Ti4Al (Imma, no. 74) by r²SCAN -> mean Bader charge (Ti) 0.33 e, mean Bader charge (Al) -1.26 e
Mo3PtGaN (P213, no. 198) by r²SCAN -> energy of formation -0.43 eV/atom